AlGeTe in R-3m, neutral Al vacancy, Al-rich; r2SCAN; defect formation energy: 2.02 eV
HgMoO4 in C2/c; r2SCAN; net moment: 0.00 μB per atom
BaZnO2 in Cmcm; r2SCAN; static permittivity: 17.1
InAl2N3 in Cmc21, substitutional oxygen impurity at the nitrogen site; a hydrogen-like model (on r2SCAN's band mass) (remark: a hydrogen-like estimate); defect's deepest level by HSE06, from the nearer band edge: 0.04 eV; O's donor level below the conduction-band bottom, by HSE06: 0.04 eV
AgMg2GaSe4 in I-42m, atoms: as cut, against: ZnSe; DD-RSH-CAM; calculated band gap by DD-RSH-CAM: 3.18 eV
BeAl2SiN4 in Pc, (210) surface plane; r2SCAN; semilocal ionisation energy: 6.44 eV; semilocal electron affinity: 0.70 eV
Mg2CdZnSe4 in Pmn21; DD-r2SCANH with spin-orbit coupling; calculated band gap: 3.27 eV
Lu5Pd4Si6 in Immm; r2SCAN; net moment: 0.00 μB per atom
monoclinic Cd3TeO6; r2SCAN+rVV10; density: 7.51 g/cm³; energy above competing phases: -55 meV/atom; cohesive energy: 3.73 eV/atom
Cu3PSe2S2 in Pmn21, substitutional indium impurity at the phosphorus site; the study of a defect (r2SCAN, against HSE06's band edges); defect's formation energy in mid-gap, under the growth that favours it: 0.93 eV
Zr3C2 in P-3m1; r2SCAN; volume: 15.8 Å³ per atom
Be31FeO32 in Fmm2; r2SCAN (remark: the magnetic order is undecided); largest atomic moment: 3.11 μB; magnetisation: 0.10 T; lead of parallel spins over the best other order: 0.0 meV per magnetic atom
Zr3N2 in R-3c, (10-10) surface plane; r2SCAN+rVV10; surface energy: 2.56 J/m²
PrZn in P63/mmc; r2SCAN+rVV10; energy of formation: -0.24 eV per atom
Y2Ta3Ge4 in P21/c, (110) surface plane; r2SCAN; work function: 2.93 eV
La2NiZn in P21/m; r2SCAN, for its lowest face; surface energy: 0.63 J/m²; work function: 2.62 eV
KLaGeSe4 in P21; r2SCAN+rVV10; energy of formation: -1.38 eV per atom
KSrNb2O6 in Fm-3m; r2SCAN; energy of formation: -2.98 eV per atom
Th(HF)(HNO3)15(XeF2)14(NO3)XeF3 in Cm; r2SCAN+D4; volume: 14.5 Å³ per atom
Ti4GaN2 in P63/mmc, (10-10) surface plane; r2SCAN; work function: 4.02 eV
La3SnO6 in R3; r2SCAN; energy of formation: -3.13 eV per atom
Mg2Pd5Sn in Pbam, (201) surface plane; the study of adsorption in HSE06 (starting from r2SCAN's structures); adsorption energy of C by HSE06: 3.505 eV; adsorption energy of CH3 by HSE06: 0.78 eV; adsorption energy of C less that of CH3 by HSE06: 2.73 eV
Y8MnSc23O48 in P1; r2SCAN (remark: the magnetic order is undecided); net moment: 0.05 μB per atom
harmunite (CaFe2O4); r2SCAN+U+rVV10; density: 4.84 g/cm³; energy above competing phases: -18 meV/atom [lab value: density 4.68 g/cm³]